Calculated properties

Calculations on the solution-phase reaction HF + Ge(OH)(GeH3)2(OGeH3) → GeH3(OH) + GeF(OH)(GeH3)2 (solvent: water) (undissociated molecules at 1 mol/L in pure water, no explicit solvent) with r2SCAN-D4/SMD//B3LYP-D4 (remark: checked against only a few measurements; the continuum hydrates HF too weakly) yield a Gibbs energy of reaction at 25 °C of -39.5 kJ/mol.